Simulation summary

Formula; Symmetry; System; Method; off-centre shift of sulfur relative to its lattice site [Å]
elemental ruthenium (Ru); P6₃/mmc; O_i–S_Ru defect pair, 96-site cell, 2.07 Å separation, no common host neighbours, O with 3 Ru neighbours; r2SCAN; 0.80